First-principles data

hydroxylated m-HfO2(-111) with terminal and bridging OH coverages of 2.3 and 2.3 nm⁻², Hf atom (bonded to 3 N and 5 C) of intact adsorbed HfCp(NMe2)3, surface concentration Γ = 0.76 nm⁻² by r2SCAN+rVV10 => min. Hf-N bond distance 2.05 Å, d_max(Hf–N) 2.19 Å, min. Hf-C bond distance 2.52 Å, d_max(Hf–C) 2.54 Å, vertical distance above the highest heavy atom of the adsorbate-free surface 2.6 Å
α-cristobalite SiO2(101) with 4.9 Q³ silanols/nm², Hf atom (in a molecule with no bond to the surface; bonded to 3 N and 5 C) of intact adsorbed HfCp(NMe2)3, surface concentration Γ = 0.61 nm⁻² by r2SCAN+rVV10 => min. Hf-N bond distance 2.02 Å, d_max(Hf–N) 2.13 Å, min. Hf-C bond distance 2.50 Å, d_max(Hf–C) 2.56 Å, vertical distance above the highest heavy atom of the adsorbate-free surface 3.1 Å